Compound & System & Theory & Remark & ¹⁷O quadrupolar coupling constant C_Q [MHz] \\
\hline
InGaZnO$_{4}$ (amorphous, quench rate = 270 K/ps) & O atom (bonded to 2 In and 2 Ga at 1.89 to 2.25 Å), quenched structure 2, no defects & r2SCAN with semicore states & such values missed their lab check; a learned potential made the glass & 2.85 \\